* an O vacancy holding one H in amorphous In-Si oxide (In:Si = 5:1), mean over sites, Fermi level at the conduction band minimum, against ½O2 and ½H2: HSE06 (relaxed in HSE06) (remark: a learned potential made the glass; not checked against measurements; some of its traps are shallow in r2SCAN, and may ionise in a larger cell; at some sites another trap is over 1 eV lower) E_f (q = -1) 4.83 eV
* substitutional chlorine impurity (Cl_O) in amorphous InGaZnO4 prepared by melt quenching at 270 K/ps, where the removed O had bonds to Ga (1.83 Å), Zn (2.02 Å) and In (2.14 and 2.21 Å): HSE06 (relaxed in HSE06) (remark: a learned potential made the glass; not checked against measurements; one site in one model) Fermi level, counted upwards from the conduction band minimum, at which the ion takes two electrons and parts into a neutral O vacancy and a distant ion (charge +1) -0.35 eV
* wurtzite GaN (P63mc), Fe on Ga's site next to Zn on Ga's site, charge -1, spin 5/2, about Cs symmetry, nucleus: Ga with 4 N at 1.91 to 1.96 Å, 3.16 Å from the atom with the most spin, mean of 2 alike: PBEsol on HSE06 geometries (remark: the isotropic part lacks core polarization) ⁶⁹Ga isotropic hyperfine coupling 13.5 MHz, axial hyperfine coupling constant b of ⁶⁹Ga (with A∥ = a + 2b) 1.67 MHz
* gas-phase dissociative ionization e⁻ + ZrH(iPr)3 → ZrH(iPr)2⁺ (rearranged) + iPr + 2 e⁻: PBE0-D3(BJ)//ωB97X-D3(BJ) (remark: not checked against measurements) thermochemical onset at 0 K 7.80 eV
* Me-amd adsorbed on Ru(10-15) precovered with 3.0 O per nm², 1.35 nm² cell, Me-amd: N,N'-dimethylacetamidinate: rev-vdW-DF2 shortest N-Ru distance (adsorbate N, surface Ru) 2.04 Å, maximum C-N bond length within the adsorbate 1.46 Å, d(C–C) in the adsorbate 1.51 Å
* cubic Y2O3, pair made of substitutional F on the O site and a H interstitial (F_O–H_i), C1 geometry, q = 0: RPBE at r2SCAN's lattice shortest defect bond length d_H-Y from a single-k-point calculation in the 80-site supercell 2.178 Å, average F–Y bond length (2 bonds of the defect F, 80-site supercell, single k-point) 2.374 Å
* clean (010)-oriented β-Ga2O3 surface, etch step *Ga + *OH + HBr(g) → *Ga-Br + H2O(g) (HBr turning OH into H2O; once the site has reacted with 1 HBr), lateral cell size: 1.37 nm²: r2SCAN+rVV10 (remark: the surface is metastable, as it has a lower form) ZPE correction to the activation energy from the adsorbed state -0.04 eV, ΔZPE (separated reactants → TS) 0.01 eV, ZPE(adsorbed reactant state) − ZPE(separated reactants) 0.05 eV, zero-point energy correction to the reaction energy from separated reactants to separated products 0.05 eV
* gas-phase reaction TaBr5 + CH3CH2OH → Ta(CH3CH2O)Br4 + HBr: PBE0-D3(BJ)//ωB97X-D3(BJ) (remark: the same calculation in ωB97M-V missed its lab check on activation energies) enthalpic barrier at 298 K from infinitely separated reactants along the singlet reaction path -14.3 kJ/mol
* free h-BN monolayer in vacuum, one impact of a neutral 5 eV F atom, incident along the normal, aimed at a point 0.1 Å from the highest B atom, on a line that passes 0.10 Å from B at the top and 1.38 Å from N at the top, slab at 0 K, at the moment of the greatest force on the projectile: r²SCAN (remark: not checked against measurements; one trajectory, not a mean) relative potential energy (reference: substrate at rest, projectile far from the surface) 3.30 eV
* BeTe (beryllium telluride) (F-43m, No. 216), shear plane (111), shear direction [11-2], remaining stresses zero: RPBE true shear stress at a shear strain of 1.4% 0.46 GPa, true shear stress at a shear strain of 3.5% 1.12 GPa, true shear stress at a shear strain of 7% 2.12 GPa, true shear stress at a shear strain of 10.5% 2.99 GPa, true shear stress at a shear strain of 14% 3.74 GPa, true shear stress at a shear strain of 17.5% 4.37 GPa
* wurtzite-phase Ga0.67Sc0.33N (0001) layer between two grounded N-terminated ZrN (111) contacts, 8 cation layers thick, ordered alloy with minority cations in zigzag chains, rock-salt ZrN strained to match the film, abrupt interfaces, single domain: RPBE on r2SCAN+rVV10 geometries (remark: the same calculation in r2SCAN+rVV10 missed its lab check; an electrode reconstructed; includes any change in the interface's bonding) change in electron Schottky barrier height on polarization reversal (P away from minus toward the electrode) 1.44 eV
* wurtzite AlN (P63mc), K on Al's site, net spin 1 μB at charge +1 and 0 μB at charge 0: HSE (remark: the spin is unsure; may be a broken-symmetry spin state) offset ΔQ of the potential energy curve minima for charge states +1 and 0 1.90 amu^½ Å, max. atomic displacement, +1/0 0.20 Å
* a-InGaO (In:Ga = 1:5), O atom (bonded to 3 Ga; 3.68 Å from the defect) at interstitial H (charge +1; as a hydroxyl; nearest metals Ga at 2.4 Å, Ga at 2.5 Å, In at 2.5 Å, Ga at 2.7 Å and Ga at 3.3 Å): HSE06 on r2SCAN geometries (remark: such values missed their lab check; a learned potential made the glass) C_Q(¹⁷O) 7.03 MHz
* Ni2Si (Pnma), Al migration by the vacancy mechanism, on Ni's site, paired with a vacancy of Ni, axes b < a < c: RPBE on r2SCAN geometries (remark: not checked against measurements) Eb(solute–vacancy), with Eb > 0 for attraction 0.18 eV
* a-GaZnO (Ga:Zn = 5:1), Ga atom (bonded to 4 O at 1.80 to 1.91 Å), quenched structure 6, no defects: LAK on r2SCAN geometries (remark: such values missed their lab check; a learned potential made the glass) nuclear quadrupole coupling constant C_Q of ⁷¹Ga -9.6 MHz
* surface dissociation step PH3* + * → PH2* + H* on Al/Ru-terminated RuAl(110): harmonic transition-state theory on optB88-vdW//rev-vdW-DF2 (remark: the same calculation in rev-vdW-DF2 missed its lab check on barriers; the saddle is mainly another motion than the bond's breaking) lg(k_fwd/s⁻¹) at 200 °C 11.0, lg(k_fwd/s⁻¹) at 300 °C 11.1, lg(k_fwd/s⁻¹) at 400 °C 11.2, 300 °C reverse rate constant per site at unit coverages, log10(k/s⁻¹) 3.9, log10 of the reactive sticking coefficient at 300 °C 0.0